DFT results

1. orthorhombic O4 Sb1 Sc1 (#65): DFT-r2SCAN centroid of the Sc-projected phonon DOS 289 cm⁻¹, centroid of the Sb-projected phonon DOS 236 cm⁻¹, centroid of the O-projected phonon DOS 461 cm⁻¹